Calculations on a neutral missing C atom (VC) in Ti3SiCN (P-3m1, no. 164) (48-atom cell) with r2SCAN+rVV10 yield an electronic DOS in a window of about ±0.4 eV centered on the Fermi energy of 0.376 states/eV per atom.
Calculations on a neutral missing Al atom (VAl) in Al2CuPt2 (P4/mbm, no. 127) (30-atom cell, from the pure elements) with r2SCAN+rVV10 yield a formation enthalpy of 2.4 eV.
Calculations on InPd7 (I4/mmm, no. 139) with r2SCAN yield a volume of 15 Å³ per atom.
Calculations on Nb substituting for Si in Cr3Si (Pm-3n) (1 in 8) with SCAN (remark: doubtful: it includes the strain energy of another functional's geometry) yield a substitution energy E_sub of 3.3 eV.
With MS0, we obtain for As at the C position (AsC) in AlYCO (R-3m, no. 166) (1 in 8) a calculated widest gap in the density of states around EF of 0.674 eV and a calculated occupied-unoccupied gap of 0.000 eV.
With MACE-MPA-0 (machine-learned potential), we obtain for TiHf2Ge2 (C2/m, no. 12) a bulk modulus of 136 GPa.
With r2SCAN, we obtain for a neutral Ag-on-Al antisite defect (AgAl) (site 2 of 3) in SnAl4Ag3Ba2 (P-4m2, no. 115) (30-atom cell, from the pure elements) a formation enthalpy of 0.2 eV.
Calculations on the (100) surface of Zn7Mg2Sr3 (C2/m, no. 12) (9.3 Å film) with HSE06 yield an electronic DOS in a window of about ±0.2 eV centered on the Fermi energy of 0.491 states/eV per atom.
With HISS, we obtain for the (100) surface of NiMoSrP2 (I-4m2, no. 119) (5.8 Å film) a calculated band gap of 0.0 eV.
Calculations on CuHgF5 (C2/m) with HSE06 (remark: doubtful) yield a calculated widest gap in the density of states around EF of 2.362 eV.
With r2SCAN, we obtain for BiSc3Se4S2 (P2_1/m, no. 11) a density of 5.194 g/cm³, an average nearest-neighbour interatomic distance of 2.675 Å, a length of lattice vector a of 11.21 Å, a cell length b of 3.928 Å, a cell length c of 11.22 Å and an angle β between the conventional lattice vectors a and c of 110.5 deg.
Calculations on a neutral missing C atom (VC) (next to 4 Nb and 2 Ta) in TaNb4TiC6 (P1, no. 1) (36-atom cell) with HSE12s yield an electronic DOS in a window of about ±0.4 eV centered on the Fermi energy of 0.276 states/eV per atom.
With PET-MAD-S 1.6 (machine-learned potential), we obtain for Au7Cd3 (C2/m) a θD from the mean sound velocity of 130.1 K.
Calculations on a neutral missing Y atom (VY) (14-fold site) in Y4C2Te (P2_1/m, no. 11) (28-atom cell, from the pure elements) with r2SCAN yield a formation enthalpy of 2.5 eV.
Calculations on a neutral missing F atom (VF) (site 2 of 3) in ordered Rb0.8K0.2F (Immm, no. 71) (30-atom cell) with r2SCAN+D3(BJ)-ATM yield a calculated widest gap in the density of states around EF of 5.151 eV and a calculated occupied-unoccupied gap of 0.543 eV.
Calculations on Pb at the In position (PbIn) (site 2 of 2) in In2Sc3YN6 (Pm, no. 6) (1 in 4) with LDA (remark: doubtful: it includes the strain energy of another functional's geometry) yield a substitution energy E_sub of 2.7 eV.
Calculations on a neutral Mo vacancy in Rb2MoBr5I (I4mm) (36-atom cell) with r2SCAN yield a mean outward NN displacement Δr around the defect of -0.214 Å and a max. displacement of host atoms of 2.220 Å.
Calculations on Sb at the Sn position (SbSn) (site 2 of 3) in ordered Sn0.6Ge0.4 (F222, no. 22) (1 in 18) with PET-MAD-S 1.6 (machine-learned potential) yield a substitution energy E_sub of 0.2 eV.
Calculations on Pb at the Mo position (PbMo) in 2H-MoTe2 (1 in 8) with PBEsol yield a calculated occupied-unoccupied gap of 0.000 eV.
With PET-OMat-S (machine-learned potential), we obtain for In4AuIrSr2 (Amm2, no. 38) a G_VRH of 22.36 GPa, a VRH-averaged elastic modulus E of 58.38 GPa, a polycrystalline Poisson's ratio ν (Hill average) of 0.305, a longitudinal acoustic velocity (polycrystalline average) of 3.099 km s⁻¹, a vt (polycrystal) of 1.641 km s⁻¹ and a θD from the mean sound velocity of 185.3 K.
Calculations on In at the Zn position (InZn) (site 2 of 2) in GaZn3Hf2 (Fmmm, no. 69) (1 in 18) with vdW-DF3-opt1 (remark: doubtful: it includes the strain energy of another functional's geometry) yield a substitution energy E_sub of 0.6 eV.
Calculations on the (11-20) surface of Cu3Ni2Pt (P-6m2, no. 187) (5.2 Å film) with PBEsol yield an electronic DOS in a window of about ±0.2 eV centered on the Fermi energy of 1.055 states/eV per atom, a spin polarization P close to the Fermi level of -60.47 % and a largest atomic spin magnetic moment of 0.558 μB.
With rVV10, we obtain for the (010) surface of SnGe4Te5 (Cm) (8.4 Å film) an ionization potential of 4.6 eV.
With r2SCAN, we obtain for a neutral S vacancy (next to 6 Y) in MgY2S3 (P-3m1) (24-atom cell, from the pure elements) a formation enthalpy of 4.9 eV.